Calculations on an In–In defect pair (In(Ge)–In(Ge)) in germanium (total magnetization (μB): 1 for q = -1, 0 for q = -2) with hybrid DFT (HSE06) (remark: the pair isn't bound at some charges) yield a transition level above valence band (-1/-2) of 0.60 eV and a transition level below conduction band (-1/-2) of 0.19 eV.
With DFT (r2SCAN), we obtain for Sb substituting for Y in bixbyite yttrium(III) oxide (Y site type: 6 × O at mean 2.28 Å, spin polarization 1 μB at q = +1 and 0 μB at q = 0) (remark: one charge is never the lowest (negative U); this method missed its lab check) a transition level above valence band (+1/0) of 1.97 eV and a transition level below conduction band (+1/0) of 2.70 eV.
Calculations on Ru interstitial in a-As2Se3 (lowest-energy site per supercell, averaged over supercells) with r2SCAN+rVV10 on r2SCAN geometries (remark: not checked against measurements; a learned potential made the glass; the guest binds to a flaw of the glass in some cells; inside a band) yield a transition level above valence band (+4/+2) of -0.28 eV.
With G0W0@r2SCAN + r2SCAN+rVV10 relaxation energies, we obtain for Ce substituting for Mo in 3R-molybdenum(IV) sulfide (R3m) (remark: less sure for a partly filled d or f shell; not converged with the cell's size; not checked against measurements) a transition level above valence band (-1/-2) of 0.51 eV.
With DD-RSH-CAM, we obtain for a Cr interstitial defect in ordered Mg0.75Cd0.25Te (P-43m) (alloy with an ordered atomic arrangement) (remark: a lower state may be missing; spin-orbit coupling matters here, and is left out; less sure for a partly filled d or f shell; this method missed its lab check) a transition level above valence band (+2/+1) of 0.87 eV, a transition level below conduction band (+2/+1) of 2.49 eV, a transition level above valence band (+1/0) of 3.29 eV and a transition level below conduction band (+1/0) of 0.07 eV.
Calculations on a vacancy–H defect pair (V(C)–H(i)) in 4H-silicon carbide (P63mc) (at the k site of C, total magnetic moment 1 μ_B for q = 0 and 0 μ_B for q = -1) with HISS (remark: this method missed its lab check) yield a transition level above valence band (0/-1) of 3.03 eV and a transition level below conduction band (0/-1) of 0.65 eV.
Calculations on Ni interstitial in a-MgSiO3 (lowest-energy site per supercell, averaged over supercells) with r2SCAN+rVV10 on r2SCAN geometries (remark: not checked against measurements; a learned potential made the glass) yield a transition level above valence band (+2/+1) of 1.69 eV and a transition level above valence band (+1/-1) of 3.27 eV.
Calculations on Pt substituting for Sc in ordered Sc0.125Al0.875N (Cm) (alloy with an ordered atomic arrangement) with r2SCAN with HSE06 band edges (remark: spin-orbit coupling matters here, and is left out; less sure for a partly filled d or f shell; the host's gap may be too narrow) yield a transition level above valence band (-1/-2) of 3.85 eV and a transition level below conduction band (-1/-2) of 1.50 eV.
Calculations on a Mg–Li defect pair (Mg(Si)–Li(i)) in α-quartz silicon dioxide (P3221) (lowest-energy configuration for each charge state) with hybrid DFT (HSE06) (remark: not checked against measurements) yield a transition level above valence band (0/-1) of 2.00 eV, a pressure coefficient of the transition level's height above the valence band (0/-1) of -3 meV/GPa and a pressure coefficient of the transition level's depth below the conduction band (0/-1) of 108 meV/GPa.
With DD-r2SCAN, we obtain for a Ge–Zn defect pair (Ge(Al)–Zn(Al)) in alpha-aluminium oxide (R-3c) (lowest-energy configuration for each charge state) (remark: its two charges lie on unlike sites or axes; not checked against measurements) a transition level above valence band (+1/0) of 1.15 eV, a pressure coefficient of the transition level's height above the valence band (+1/0) of 4 meV/GPa and a pressure coefficient of the transition level's depth below the conduction band (+1/0) of 47 meV/GPa.
With hybrid DFT (HSE06), we obtain for W substituting for Ga in gallium(III) arsenide (lowest-energy configuration for each charge state) (remark: the spin is unsure; one charge would lose its carrier to a band) a transition level above valence band (0/-1) of 1.33 eV, a pressure coefficient of the transition level's height above the valence band (0/-1) of -3 meV/GPa and a pressure coefficient of the transition level's depth below the conduction band (0/-1) of 120 meV/GPa.
Calculations on the S–vacancy pair (S(C)–V(C)) in diamond (carbon) (lowest-energy configuration for each charge state) with DFT (r2SCAN) yield a transition level above valence band (0/-1) of 3.02 eV, a pressure coefficient of the transition level's height above the valence band (0/-1) of 10 meV/GPa and a pressure coefficient of the transition level's depth below the conduction band (0/-1) of -5 meV/GPa.
Calculations on a W–H defect pair (W(Hf)–H(i)) in ordered Hf0.5Zr0.5O2 (Pc) (overall spin moment 1 μB when the defect charge is +2, 2 μB when it is +1, metastable arrangement when it is +1) with DD-r2SCAN (remark: the pair isn't bound at some charges) yield a transition level above valence band (+2/+1) of 3.54 eV and a transition level below conduction band (+2/+1) of 2.79 eV.
Calculations on Ni substituting for La in A-lanthanum(III) oxide (overall spin moment 2 μB when the defect charge is -1, 1 μB when it is -2, metastable arrangement when it is -2) with hybrid DFT (HSE06) (remark: it has rearranged away from the named sites) yield a transition level above valence band (-1/-2) of 3.56 eV and a transition level below conduction band (-1/-2) of 1.68 eV.
With hybrid DFT (HSE06), we obtain for a Sc–Li defect pair (Sc(Hf)–Li(i)) in monoclinic hafnium dioxide (lowest-energy configuration for each charge state) (remark: not checked against measurements) a transition level above valence band (+1/0) of 0.33 eV, a pressure coefficient of the transition level's height above the valence band (+1/0) of -1 meV/GPa and a pressure coefficient of the transition level's depth below the conduction band (+1/0) of 1 meV/GPa.
With DD-r2SCAN, we obtain for an In–O defect pair (In(Si)–O(i)) in silicon (total magnetization (μB): 1 for q = 0, 0 for q = -1) (remark: the pair isn't bound at some charges) a transition level above valence band (0/-1) of 0.35 eV and a transition level below conduction band (0/-1) of 0.80 eV.
Calculations on P substituting for Al in ordered AlSb0.125As0.875 (F-43m) (ordered alloy, 16e Wyckoff site, mixed As3Sb1 coordination shell, average bond length 2.49 Å) with r2SCAN with HSE06 band edges yield a transition level above valence band (+2/+1) of 0.64 eV, a transition level below conduction band (+2/+1) of 1.01 eV, a transition level above valence band (+1/0) of 1.06 eV and a transition level below conduction band (+1/0) of 0.59 eV.
With r2SCAN with HSE06 band edges, we obtain for La substituting for Ti in tetragonal perovskite barium titanium oxide (remark: the perfect host is probably unstable at 0 K; less sure for a partly filled d or f shell; the host's gap is unsure; this method missed its lab check) a transition level above valence band (+1/-1) of 0.53 eV and a transition level below conduction band (+1/-1) of 2.78 eV.
With HISS, we obtain for an O–vacancy defect pair (O(N)–V(Ga)) in gallium(III) nitride (total magnetization (μB): 1 for q = -1, 0 for q = -2) (remark: this method missed its lab check) a transition level above valence band (-1/-2) of 2.28 eV and a transition level below conduction band (-1/-2) of 1.78 eV.
Calculations on chlorine occupying one selenium site in a single layer of 2H-WSe2 in vacuum with both in-plane lattice constants reduced by 2% with rev-vdW-DF2 (remark: such values missed their lab check) yield a transition level above valence band (+1/0) of 1.04 eV, a transition level below conduction band (+1/0) of 0.51 eV, a transition level relative to the vacuum level (+1/0) of -4.20 eV, a transition level above valence band (0/-1) of 1.47 eV, a transition level below conduction band (0/-1) of 0.08 eV and a transition level relative to the vacuum level (0/-1) of -3.77 eV.
With r2SCAN+rVV10 with HSE06 band edges, we obtain for Ta substituting for Mg in ordered Mg0.5Zn0.5Se (P-4m2) (alloy with an ordered atomic arrangement) (remark: spin-orbit coupling matters here, and is left out; less sure for a partly filled d or f shell; a charge may not be stable; the host's gap may be too narrow) a transition level above valence band (+1/0) of 2.78 eV, a transition level below conduction band (+1/0) of 0.16 eV, a transition level above valence band (0/-1) of 2.92 eV and a transition level below conduction band (0/-1) of 0.03 eV.
Calculations on a C interstitial defect in luzonite Ga0.75Al0.25As (P-43m) (alloy with an ordered atomic arrangement) with r2SCAN with HSE06 band edges (remark: a lower state may be missing) yield a transition level above valence band (+1/0) of 0.35 eV, a transition level below conduction band (+1/0) of 1.32 eV, a transition level above valence band (0/-1) of 1.02 eV and a transition level below conduction band (0/-1) of 0.65 eV.
With HISS, we obtain for S on O's site next to a vacancy of O in beta-Ga2O3 (C2/m) (on the O site with 3 Ga neighbours at a mean 1.91 Å and the O site with 4 Ga neighbours at a mean 2.01 Å, net spin 0 μB at charge +2 and 1 μB at charge +1, in a metastable form at charge +1) (remark: one charge is never the lowest (negative U); this method missed its lab check) a transition level above valence band (+2/+1) of 4.89 eV and a transition level below conduction band (+2/+1) of 0.50 eV.
Calculations on As substituting for La in rhombohedral lanthanum aluminum oxide (R-3c) with hybrid DFT (HSE06) (remark: r2SCAN misplaces the host's 4f levels; the host's gap may be too narrow) yield a transition level above valence band (+2/0) of 0.97 eV, a transition level below conduction band (+2/0) of 4.50 eV, a transition level above valence band (0/-1) of 4.07 eV, a transition level below conduction band (0/-1) of 1.41 eV, a transition level above valence band (-1/-2) of 4.56 eV and a transition level below conduction band (-1/-2) of 0.92 eV.
Calculations on Re substituting for Mg in ordered Mg0.25Zn0.75Se (P-43m) (alloy with an ordered atomic arrangement) with r2SCAN with HSE06 band edges (remark: spin-orbit coupling matters here, and is left out; less sure for a partly filled d or f shell; a charge may not be stable; an unsure finite-size correction; the host's gap may be too narrow) yield a transition level above valence band (+3/+2) of 0.29 eV and a transition level below conduction band (+3/+2) of 2.34 eV.
With G0W0@r2SCAN + r2SCAN+rVV10 relaxation energies, we obtain for La substituting for Al in ordered AlSb0.75As0.25 (P-43m) (alloy with an ordered atomic arrangement) (remark: not converged with the cell's size; spin-orbit coupling matters here, and is left out; less sure for a partly filled d or f shell; a charge may not be stable; not checked against measurements) a transition level above valence band (+1/0) of -0.04 eV.
With HISS, we obtain for Mg on B's site in h-BN (P63/mmc) (net spin 1 μB at charge 0 and 0 μB at charge -1) (remark: it has rearranged away from the named sites; this method missed its lab check) a transition level above valence band (0/-1) of 2.21 eV and a transition level below conduction band (0/-1) of 4.04 eV.
Calculations on Si substituting for Te in Bi3SbTe6 (R-3m) (chemically ordered alloy, 6c position with a first shell of 3 Bi at a mean radius of 3.07 Å) with DD-RSH-CAM (remark: spin-orbit coupling matters here, and is left out; this method missed its lab check) yield a transition level above valence band (0/-2) of 0.21 eV and a transition level below conduction band (0/-2) of 0.36 eV.
With hybrid DFT (HSE06), we obtain for a F–N defect pair (F(O)–N(O)) in hafnon (hafnium orthosilicate) (lowest-energy configuration for each charge state) (remark: its two charges lie on unlike sites or axes; not checked against measurements) a transition level above valence band (+1/0) of 2.14 eV, a pressure coefficient of the transition level's height above the valence band (+1/0) of -5 meV/GPa and a pressure coefficient of the transition level's depth below the conduction band (+1/0) of 29 meV/GPa.
Calculations on a B–Ti defect pair (B(Si)–Ti(Si)) in β-silicon nitride (lowest-energy configuration for each charge state) with hybrid DFT (HSE06) (remark: not checked against measurements) yield a transition level above valence band (0/-1) of 0.78 eV, a pressure coefficient of the transition level's height above the valence band (0/-1) of -1 meV/GPa and a pressure coefficient of the transition level's depth below the conduction band (0/-1) of 15 meV/GPa.
With G0W0@r2SCAN + r2SCAN+rVV10 relaxation energies, we obtain for Ag on Hf's site in 1T-HfS2 (P-3m1) (remark: less sure for a partly filled d or f shell; not converged with the cell's size; not checked against measurements) a transition level above valence band (0/-1) of 0.48 eV.
With hybrid DFT (HSE06), we obtain for vanadium substituting for Mg in magnesia (total magnetization (μB): 1 for q = +2, 2 for q = +1) a transition level above valence band (+2/+1) of 1.81 eV and a transition level below conduction band (+2/+1) of 4.73 eV.